Task: estimate the PET-OMAD-S+D3(BJ) (machine-learned potential) result for monoclinic CsK3SeS5 (Cm).
Answer: formation energy -0.99 eV/atom

Q: What does r2SCAN give for orthorhombic SnSi (Imm2)?
A: The formation energy is 0.21 eV/atom.

Task: estimate the PBE+D3(BJ) result for orthorhombic WMoTe4 (Pmn2_1).
Answer: formation energy -0.17 eV/atom

Q: What does PET-OMat-S (machine-learned potential) give for trigonal Ti2NbCN2 (P-3m1)?
A: The formation energy is -1.23 eV/atom.

Task: estimate the PBEsol+D3 result for a sheet of rhombohedral BiSbTe3 (R3m) (layer number N = 1) (remark: doubtful: it includes the strain energy of another functional's geometry).
Answer: formation energy -0.06 eV/atom

Task: estimate the MACE-MPA-0 (machine-learned potential) result for VTiCN (R3m).
Answer: formation energy -1.07 eV/atom

Q: What does SevenNet-0 (machine-learned potential) give for Na2TaSbO6 (P21/c)?
A: The formation energy is -2.15 eV/atom.

Task: estimate the PBE+D3(BJ) result for a sheet of InGaSe2 (P63mc) (1 layer).
Answer: formation energy -0.43 eV/atom

Task: estimate the PET-OMat-S+D3(BJ) (machine-learned potential) result for ZrSnS4 (P2/m).
Answer: formation energy -1.05 eV/atom

Q: What does RPBE+D3 give for InAlO3 (R32)?
A: The formation energy is -2.11 eV/atom.

Task: estimate the rev-vdW-DF2 result for orthorhombic Mn2InB2 (Cmmm) (remark: doubtful: it includes the strain energy of another functional's geometry).
Answer: formation energy -0.18 eV/atom

Q: What does PET-MAD-S 1.6 (machine-learned potential) give for trigonal ScInAlN3 (P3m1)?
A: The formation energy is -1.12 eV/atom.

Q: What does PBEsol give for RuCuAl4 (P21/m)?
A: The formation energy is -0.23 eV/atom.

Task: estimate the PBEsol result for PtPdGe2 (P21/m).
Answer: formation energy -0.52 eV/atom

Task: estimate the LDA result for tetragonal MgBiSbO6 (P4_2nm) (remark: doubtful: it includes the strain energy of another functional's geometry).
Answer: formation energy -1.90 eV/atom

Task: estimate the r2SCAN result for Ag2ZnSiSO3 (Pc).
Answer: formation energy -1.38 eV/atom

Experiment gives As2Se3 (phase not stated) a formation enthalpy of -102.6 kJ/mol.
Task: estimate the PBE result for monoclinic As2Se3 (arsenic triselenide) (C2/m) (remark: doubtful: it includes the strain energy of another functional's geometry).
Answer: formation energy -0.10 eV/atom

Q: What does r2SCAN give for a sheet of As4Se3S3 (remark: doubtful: it includes the strain energy of another functional's geometry)?
A: The formation energy is -0.13 eV/atom.

Task: estimate the PBEsol result for hexagonal Re3N (P-6m2).
Answer: formation energy -0.14 eV/atom

Q: What does PET-MAD-S 1.6 (machine-learned potential) give for monoclinic SnGe2 (Cm)?
A: The formation energy is 0.04 eV/atom.

Q: What does PBEsol give for orthorhombic Ag2PdSn (Pmmn)?
A: The formation energy is -0.22 eV/atom.

Q: What does PBE give for a sheet of Pt4Se3S5?
A: The formation energy is -0.40 eV/atom.

Q: What does r2SCAN+rVV10 give for Hf3Si2 (P4/mbm) (remark: doubtful: it includes the strain energy of another functional's geometry)?
A: The formation energy is -0.86 eV/atom.

Task: estimate the r2SCAN result for rhombohedral TiBiFe2O6 (R3) (remark: not the ground state; doubtful: it includes the strain energy of another functional's geometry).
Answer: formation energy -1.95 eV/atom

Experimentally, BaCl2 (Pnma) has a formation enthalpy of -858.1 kJ/mol, or -2.965 eV/atom (298 K).
Task: estimate the PET-MAD-S 1.6 (machine-learned potential) result for cubic barium chloride (Fm-3m).
Answer: formation energy -2.98 eV/atom

Task: estimate the r2SCAN result for orthorhombic BaSrZrMnO6 (Pmmm) (remark: not the ground state; doubtful: it includes the strain energy of another functional's geometry).
Answer: formation energy -3.05 eV/atom

Q: What does PET-MAD-S 1.6+D3(BJ) (machine-learned potential) give for orthorhombic BiSbS2I2 (Pmc2_1)?
A: The formation energy is -0.61 eV/atom.

Q: What does PBEsol give for perovskite barium zirconium sulfide (Pnma) (remark: doubtful: it includes the strain energy of another functional's geometry)?
A: The formation energy is -1.87 eV/atom.

Q: What does r2SCAN give for tetragonal CoNiFe14N4 (I4/mmm) (remark: doubtful: it includes the strain energy of another functional's geometry)?
A: The formation energy is -0.05 eV/atom.

Q: What does PET-OMAD-S (machine-learned potential) give for YSc2In3AlGaN8 (Cm)?
A: The formation energy is -0.80 eV/atom.

Task: estimate the LDA result for monoclinic WMo3O12 (Cm).
Answer: formation energy -2.27 eV/atom

Q: What does SevenNet-0 (machine-learned potential) give for trigonal Cd3MgZn2S4Se2 (P3m1)?
A: The formation energy is -0.77 eV/atom.